| formula | space group | case | functional | remark | surface formation energy [J/m²] |
|---|---|---|---|---|---|
| AgCu3Al3 | R3m | (11-20) surface, 6.9 Å film | HSE06 | doubtful: it includes the strain energy of another functional's geometry | 1.05 |
| NbCuAl | I4mm | (100) surface, 8.6 Å film | PBEsol | - | 2.32 |
| CaLa2Ag6 | P6/mmm | (10-10) surface, 7.1 Å film | PET-OMat-S (machine-learned potential) | - | 0.81 |
| IrCuO₄ | No. 109 | (110) slab, 6.6 Å slab | HISS | doubtful: it includes the strain energy of another functional's geometry | 1.15 |
| Pb₃SSe₂ | No. 11 | (010) slab, 6.4 Å slab | r2SCAN | - | 0.48 |
| Mg₂HgZn₂Te₅ | No. 44 | (100) slab, 8.9 Å slab | r2SCAN | - | 0.29 |
| CaLa₂Ru | No. 12 | (100) slab, 12.6 Å slab | HSE06 | doubtful: it includes the strain energy of another functional's geometry | 0.39 |
| ZrZn₃ | No. 194 | (0001) slab, 8.6 Å slab | WC | doubtful: it includes the strain energy of another functional's geometry | 1.60 |
| PuGe₃ | No. 221 | (111) slab, 7.2 Å slab | PBEsol+D3(BJ) | not the ground state; doubtful: it includes the strain energy of another functional's geometry | 1.75 |
| Pt₈Al | No. 139 | (100) slab, 12.4 Å slab | HSEsol | doubtful: it includes the strain energy of another functional's geometry | 2.50 |
| MgZrSe₂ | No. 194 | (11-20) slab, 9.3 Å slab | HISS | doubtful: it includes the strain energy of another functional's geometry | 1.12 |
| TaCu | No. 129 | (001) slab, 15.1 Å slab | PBEsol | - | 3.35 |
| Sc₃As₂S | No. 164 | (10-10) slab, 16.3 Å slab | optPBE-vdW | doubtful: it includes the strain energy of another functional's geometry | 1.88 |
| Pd3Ag | P63/mmc | (0001) surface, 4.6 Å film | EAM (force field) | - | 1.34 |
| TiTaNbIr | No. 216 | (110) slab, 11.2 Å slab | SevenNet-0 (machine-learned potential) | - | 1.98 |
| Y₃Ag₂In | No. 123 | (101) slab, 6.8 Å slab | LDA | doubtful: it includes the strain energy of another functional's geometry | 1.39 |
| Ba₂SrWO₆ | No. 12 | (010) slab, 6.0 Å slab | HSE06 | - | 0.78 |
| α-quartz germanium dioxide | - | (10-11) slab, 3.4 Å slab | rigid-ion Morse (force field) | - | 1.72 |
| Ti₄RuAg | No. 123 | (110) slab, 6.4 Å slab | HSEsol | doubtful: it includes the strain energy of another functional's geometry | 2.39 |
| Ni₃Ge₂ | No. 166 | (0001) slab, 18.3 Å slab | LDA | doubtful: it includes the strain energy of another functional's geometry | 1.87 |
| Zr2Ti3Ge4 | P21/c | (100) surface, 13.0 Å film | HISS | doubtful: it includes the strain energy of another functional's geometry | 1.88 |
| Ti₅Pd₃ | No. 123 | (110) slab, 4.1 Å slab | N12 | doubtful: it includes the strain energy of another functional's geometry | 1.99 |
| WRh2 | Pnma | (010) surface, 8.7 Å film | WC | doubtful: it includes the strain energy of another functional's geometry | 3.00 |
| RbZnP | No. 187 | (11-20) slab, 8.1 Å slab | LDA | doubtful: it includes the strain energy of another functional's geometry | 0.54 |